First-principles data

DFT-r2SCAN predicts that chalcopyrite magnesium germanium diphosphide has an energy of formation of -0.40 eV per atom. SevenNet-l3i5 (machine-learned potential) gives tetragonal Al2CoRh in P4/mmm, tetragonal an energy of formation of -0.86 eV per atom. PBEsol+D3(BJ) gives BiSbTe3 in R3m (remark: doubtful: it includes the strain energy of another functional's geometry) an energy of formation of -0.17 eV per atom. MACE-MPA-0 (machine-learned potential) predicts that rhombohedral ordered PbS0.5Se0.5 in R-3m, rhombohedral has an energy of formation of -0.56 eV per atom. DFT (LDA) gives monoclinic GaSc3In2N6 in Cm, monoclinic (remark: doubtful: it includes the strain energy of another functional's geometry) an energy of formation of -1.18 eV per atom. r2SCAN+rVV10 predicts that an ultrathin sheet of monoclinic SnTiSe4 in P2/m, monoclinic (1 layer) (remark: doubtful: it includes the strain energy of another functional's geometry) has an energy of formation of -0.74 eV per atom. DFT-PBEsol gives orthorhombic ordered In0.5Ga0.25Al0.25Sb0.375As0.625 in Amm2, orthorhombic an energy of formation of -0.18 eV per atom. MACE-MPA-0 (machine-learned potential) gives BaZrAl4Ge4 in P2/m an energy of formation of -0.25 eV per atom.